DFT results

compound & symmetry & case & functional & remark & result \\
\hline
ScGaN2 & P3m1 & neutral N interstitial, 36-atom cell & GGA-PBEsol & - & total magnetic moment per cell 1 μB; maximum local spin moment 0.356 μB \\
orthorhombic GeS & Pnma & ultrathin sheet, 2 monolayers & DFT-LDA & doubtful & electron effective mass 1.39 m0 \\
CsRb3Ga4S8 & C2 & - & r2SCAN meta-GGA & - & mean atomic volume 29.6 Å^3/atom \\
(11-20)-oriented C2 Mo1 Si1 surface & P63mc & 7.8 Å thick & MACE-MPA-0 (machine-learned potential) & - & surface energy γ 2.13 J/m^2 \\